| Crystal | Case | Method | Remark | Forward barrier from the adsorbed state [eV] | Energy of the transition state with respect to the infinitely separated reactants [eV] | Reverse activation energy relative to the adsorbed products [eV] | Overall barrier Eb (biggest climb from any state to a downstream state, up to and including desorption) [eV] |
|---|---|---|---|---|---|---|---|
| hydroxylated α-cristobalite SiO2(101) (single silanols, 4.9 OH/nm²) | reaction Zn-O-H* + ZnEt2 → Zn-O-ZnEt* + C2H6 (next cycle's ligand exchange; following O-H* + ZnMe2 → O-ZnMe* + CH4 and then O-ZnMe* + H2O → O-Zn(OH)* + CH4; the grafted Zn is bonded to one O and one OH of the surface), 1.63 nm² supercell | rev-vdW-DF2//r2SCAN+rVV10 | r2SCAN+rVV10 missed its lab check on barriers; a barrierless path may exist; the reference surface relaxed to a lower form | 1.08 | 0.51 | 1.60 | 1.08 |